First-principles data

- TiTa3Mn8 (P3m1): r2SCAN (remark: doubtful) density of states N(E) averaged over approximately EF ± 0.4 eV 0.851 states/eV per atom, spin polarization near the Fermi level 18.27 %, maximum atom-resolved spin moment 2.305 μ_B
- Fr2NiCl6 (Fm-3m), neutral Cu interstitial, 36-atom cell: optB88-vdW+U (remark: doubtful) cell spin magnetic moment 0.999 μ_B, maximum atom-resolved spin moment 1.173 μ_B
- ordered Hf2.5Zr0.5PAs (No. 38): PET-OMat-S (machine-learned potential) (remark: doubtful: it relaxed to a cell whose proportions differ from the given one's by over 8%) bulk modulus B 127 GPa
- Pt2CoNi3Cu6 (Cm): PBEsol volume per atom 11.8 Å^3/atom